DFT results

## Pb8S3Se3Te2 (Pm, no. 6)
rev-vdW-DF2 results
remark: doubtful
reciprocal of the direction-averaged inverse hole effective mass: 0.267 m_0

## Cd3ZnTe2Se2 (Cmm2), +1.5% uniaxial strain along [010]
GLLB-SC results
reciprocal of the direction-averaged inverse hole effective mass: 0.228 m_0

## Hf4SO7 (P1), -2% uniaxial strain along [010]
LDA results
remark: doubtful
reciprocal of the direction-averaged inverse hole effective mass: 1.843 m_0

## Sr2TiZrO6 (P4/mmm)
r2SCAN+rVV10 results
remark: doubtful
reciprocal of the direction-averaged inverse hole effective mass: 1.312 m_0